Computed values

formula, space group, theory, bulk elastic modulus [GPa]
Zn₂W₂NbTa₃, I4mm, PET-OMat-S (machine-learned potential), 186
ScLi₂RbAs₂, P3̄m1, MACE-MPA-0 (machine-learned potential), 34
LuY₂LaO₆, P3m1, HSE, 144
ScAlGe₂O₇, C2, MACE-MPA-0+D3(BJ) (machine-learned potential), 155
ZnCaGe, P4/nmm, HSE, 55
Ag2SnCdCl6, R3, GGA-PBEsol, 44
AlRbSe₂, R3̄m, PET-OMat-S (machine-learned potential), 41
YZrB4, Immm, GGA-PBEsol, 210
TaWNi, Ima2, MACE-MPA-0 (machine-learned potential), 261
PbSnSrRb₂Se₄, Cm, GGA-PBEsol, 21
Ba2SbZnN, P4/mmm, GGA-PBEsol, 45
Mg₂Be₂Se₃S, Cm, GGA-PBEsol, 64
In₃TePS, P3m1, GGA-PBEsol, 66
In₃BP₄, P4̄m2, GGA-PBEsol, 80
Hg2Zn4TeSSe4, C2, PET-OMat-S+D3(BJ) (machine-learned potential), 56
Cr₂MoV₃W₂, I4mm, MACE-MPA-0 (machine-learned potential), 299
FeMoV₂, Fm3̄m, SevenNet-0 (machine-learned potential), 184
SnZn₂PtBa, I4mm, PET-OMat-S (machine-learned potential), 57
B₇NAs₆, R3, GGA-PBEsol, 157
Au₂Cs₄HCl, P2/m, HISS, 10
Zn₂Mg₂S₃Te, P3m1, GGA-PBEsol, 57
CuHfSc₂, P4/mmm, HSE, 82
Na2HPS4, P1, GGA-PBEsol, 13
PtSn₂Zr₂S₁₀, P3̄m1, HSE06+D3(BJ), 48